Calculated properties

RPBE predicts that a vacant oxygen site near the boundary between (11-20)-oriented ZnO and its amorphous Al2O3 overlayer (0.5 Å into the ZnO from interface 1, total charge 0, reaction: the O vacancy + H2 → 2 H on its cations) (remark: one path at one site in one model; the H2 is bound to the site; not checked against measurements) has an Ea (forward) of 0.81 eV, a reverse reaction barrier of 1.38 eV and a reaction energy of -0.57 eV.
HISS predicts that an undercoordinated C atom substituting for Si in the topmost layer and bonded only to three C near the boundary between SiO2 and the polar faces of 4H-SiC (model 4) (0.9 Å into the 4H-SiC from interface 1, the Si face, (0001), of 4H-SiC against SiO2, total charge 0, reaction: C-H + HF → C-F + H2) (remark: one path at one site in one model; an end point may not be fully relaxed; more than one step, with one saddle converged; a lower spin state wasn't relaxed; not checked against measurements) has an Ea (forward) of 4.23 eV and a reverse reaction barrier of 3.13 eV.
r²SCAN gives regular O atom near the a-SiO2/a-InGaZnO4 interface (model 2) (0.5 Å into the amorphous InGaZnO4 from interface 1, total charge +1, reaction: O-H → H on another O, sought towards the channel's middle) (remark: one path at one site in one model; may include a change elsewhere in the stack; not checked against measurements) an Ea (forward) of 0.38 eV, a reverse reaction barrier of 0.38 eV and a reaction energy of 0.00 eV.
HISS predicts that silicon dangling bond with two N neighbors and one O neighbor, near the interface between Si(001) and Si2N2O (3.5 Å into the amorphous Si2N2O from interface 1, total charge 0, reaction: Si• + HF → Si-F + H) (remark: one path at one site in one model; the released atom ends up bonded, not free; an end point may not be fully relaxed; not checked against measurements) has an Ea (forward) of 1.07 eV, a reverse reaction barrier of 1.58 eV and a reaction energy of -0.51 eV.
RPBE gives an unsaturated Si bond (backing atoms Ge, Ge, O) in the vicinity of the boundary between HfO2/SiO2 and Si0.75Ge0.25(001) constrained to the Si in-plane lattice parameter (0.4 Å into the Si0.75Ge0.25 from interface 4, the lower (001) face of Si0.75Ge0.25 against SiO2, total charge 0, reaction: Si-H → H in one of that atom's back bonds) (remark: one path at one site in one model; the same calculation in HSE06 missed its lab check) an Ea (forward) of 1.67 eV, a reverse reaction barrier of 0.08 eV and a reaction energy of 1.60 eV.
r²SCAN gives missing O atom near the interface of amorphous HfO2 with amorphous SiO2 (0.8 Å into the amorphous SiO2 from interface 1, total charge 0, reaction: the O vacancy + H2 → 2 H on its cations) (remark: one path at one site in one model; the bonds that change differ from those named; may include a change elsewhere in the stack; not checked against measurements) an Ea (forward) of 2.70 eV, a reverse reaction barrier of 1.87 eV and a reaction energy of 0.83 eV.
HISS gives intact Hf–O bond near the amorphous HfO2/amorphous InGaZn4O7 interface (1.7 Å into the amorphous HfO2 from interface 2, total charge 0, reaction: Hf-O + H2 → Hf-H + H-O) (remark: one path at one site in one model; not checked against measurements) an Ea (forward) of 0.41 eV, a reverse reaction barrier of 0.71 eV and a reaction energy of -0.30 eV.
HSE06+D3(BJ) gives a vacant O site near the amorphous HfO2/monolayer MoS2 interface (6.1 Å into the amorphous HfO2 from interface 1, total charge +1, reaction: H in the O vacancy → the vacancy + H on a nearby anion) (remark: one path at one site in one model; not checked against measurements) an Ea (forward) of 2.80 eV, a reverse reaction barrier of 0.29 eV and a reaction energy of 2.51 eV.
HSE predicts that a Ga dangling bond (backed by three N) near the interface of Si3N4 on the polar faces of Al0.25Ga0.75N (0.6 Å into the Al0.25Ga0.75N from interface 1, the metal face, (0001), of Al0.25Ga0.75N against Si3N4, total charge 0, reaction: among the atoms of Ga• + HF, a step that breaks Al-H and N-H and forms H-H) (remark: one path at one site in one model; a more direct path may be much lower; a carrier stays in the bands, so the reacting atoms have another charge; not checked against measurements) has an Ea (forward) of 0.99 eV and a reverse reaction barrier of 0.09 eV.
HSE gives a N3≡Ga• dangling bond near the Al2O3/Al0.25Ga0.75N(0001) interface (0.9 Å into the Al0.25Ga0.75N from interface 1, the Ga face, (0001), of Al0.25Ga0.75N against Al2O3, total charge +1, reaction: Ga-H + H on an anion → bare Ga + H2) (remark: one path at one site in one model; not checked against measurements) an Ea (forward) of 0.13 eV, a reverse reaction barrier of 0.22 eV and a reaction energy of -0.10 eV.
LC-ωPBE predicts that a Si dangling bond (backed by three Si, a centre of the Pb family) near the interface of Si(110) surface covered with SiO2 (0.9 Å into the Si from interface 1, total charge 0, reaction: Si• + HF → Si-F + H) (remark: one path at one site in one model; the released atom ends up bonded, not free; not checked against measurements) has an Ea (forward) of 1.21 eV, a reverse reaction barrier of 1.29 eV and a reaction energy of -0.08 eV.
RPBE gives a regular Si-Si bond near the interface of SiO2 on Si0.75Ge0.25(001) strained to Si (1.6 Å into the Si0.75Ge0.25 from interface 1, total charge 0, reaction: Si-Si + NH3 → Si-NH2 + H-Si) (remark: one path at one site in one model; the start differs between HSE06 and r2SCAN; not checked against measurements) an Ea (forward) of 2.39 eV and a reaction energy of 0.87 eV.